{"formula": "Ni6Cu3Sn2Sb", "sg": "P-3m1, trigonal", "xc": "HSE06", "remark": "doubtful: it includes the strain energy of another functional's geometry", "formation energy [eV atom⁻¹]": -0.2}
{"formula": "AuSn4", "sg": "I41/a, tetragonal", "experimental value": "AuSn4 (η, PtSn4 type, Aea2): formation enthalpy -39.5 kJ/mol", "xc": "LDA", "formation energy [eV atom⁻¹]": 0.0}
{"formula": "ordered Ba0.875Ca0.125Pb2", "sg": "Pm, monoclinic", "xc": "PBEsol", "formation energy [eV atom⁻¹]": -0.5}
{"formula": "AgCd2AlS4", "sg": "Ama2, orthorhombic", "xc": "LDA", "remark": "doubtful: it includes the strain energy of another functional's geometry", "formation energy [eV atom⁻¹]": -0.7}
{"formula": "Mg3Ag2Ga9", "sg": "C2/m", "xc": "r2SCAN", "formation energy [eV atom⁻¹]": -0.1}
{"formula": "BaCaCdAsBi", "sg": "Cmc21", "xc": "PBEsol", "formation energy [eV atom⁻¹]": -0.9}
{"formula": "Hf2Ti2SnS10", "sg": "C2/m, monoclinic", "case": "two-dimensional structure, 1-layer slab", "xc": "HSE06+D3(BJ)", "remark": "doubtful: it includes the strain energy of another functional's geometry", "formation energy [eV atom⁻¹]": -1.3}
{"formula": "Zr3TiNb2Sn2Pb", "sg": "Amm2", "xc": "PBEsol", "formation energy [eV atom⁻¹]": -0.3}
{"formula": "Ag2GeTe3", "sg": "Cmc21", "xc": "SevenNet-0 (machine-learned potential)", "formation energy [eV atom⁻¹]": -0.1}
{"formula": "La4ZnCd2HgSi4", "sg": "C2, monoclinic", "xc": "PBEsol", "formation energy [eV atom⁻¹]": -0.6}
{"formula": "BaSb2O4", "sg": "C2/m, monoclinic", "xc": "MS0", "remark": "doubtful: it includes the strain energy of another functional's geometry", "formation energy [eV atom⁻¹]": -2.0}
{"formula": "GaAl7P4As4", "sg": "Cm, monoclinic", "xc": "r2SCAN", "formation energy [eV atom⁻¹]": -0.7}
{"formula": "Sc3SiC", "sg": "Pm-3m, cubic", "xc": "revTPSS", "formation energy [eV atom⁻¹]": -0.8}
{"formula": "Hf3TiTa4Cr4", "sg": "P2/m, monoclinic", "xc": "SevenNet-0 (machine-learned potential)", "formation energy [eV atom⁻¹]": 0.2}
{"formula": "Mg3CdTi4N8", "sg": "P1, triclinic", "xc": "PBEsol", "formation energy [eV atom⁻¹]": -1.2}
{"formula": "CsRbK2Ca4Sb4", "sg": "I4mm, tetragonal", "xc": "vdW-DF2", "formation energy [eV atom⁻¹]": -1.0}
{"formula": "Sc4MoAl3", "sg": "I4/mmm, tetragonal", "xc": "PET-MAD-S 1.6 (machine-learned potential)", "formation energy [eV atom⁻¹]": -0.4}
{"formula": "BaGaTaO5", "sg": "C2/c, monoclinic", "xc": "HSE06", "formation energy [eV atom⁻¹]": -2.8}
{"formula": "Pd8AuSn2", "sg": "Immm, orthorhombic", "xc": "MACE-MPA-0 (machine-learned potential)", "formation energy [eV atom⁻¹]": -0.3}
{"formula": "Rb3RhH6", "sg": "Fm-3m, cubic", "xc": "optB86b-vdW", "remark": "doubtful: it includes the strain energy of another functional's geometry", "formation energy [eV atom⁻¹]": -0.3}
{"formula": "CoIn8", "sg": "P-62m, hexagonal", "xc": "PET-OMat-S (machine-learned potential)", "formation energy [eV atom⁻¹]": 0.1}
{"formula": "CsAgPbF6", "sg": "P312, trigonal", "xc": "r2SCAN+rVV10", "formation energy [eV atom⁻¹]": -2.2}
{"formula": "SnGe2SSe5", "sg": "Cm, monoclinic", "xc": "PET-MAD-S 1.6+D3(BJ) (machine-learned potential)", "formation energy [eV atom⁻¹]": -0.3}
{"formula": "Sr2NH (strontium nitride hydride)", "sg": "R-3m, rhombohedral", "xc": "r2SCAN+rVV10", "formation energy [eV atom⁻¹]": -0.8}